Computed values

With r2SCAN, we obtain for double perovskite ReLuSr2O6 a volume of 13.5 Å³ per atom.
With r²SCAN+rVV10, we obtain for AlGaMgTe3Se [P1] a volume of 30.3 Å³ per atom.
Calculations on Ca2CeHfP4 [P2/m] with r2SCAN yield a volume of 22.8 Å³ per atom.
Calculations on the cobalt zinc boride Co2Zn2B [P4/mbm] with r2SCAN yield a volume of 11.0 Å³ per atom.
With r2SCAN, we obtain for Fe5Ni6Pd [Cmmm] a volume of 11.5 Å³ per atom.
Calculations on the sodium neodymium erbium telluride Na3NdEr2Te6 [C2/m] with r²SCAN+rVV10 yield a volume of 31.3 Å³ per atom.
With r2SCAN, we obtain for LuKGe2O6 [C2/c] a volume of 14.0 Å³ per atom.
With r2SCAN, we obtain for BiNb6S8 [P-3] a volume of 18.2 Å³ per atom.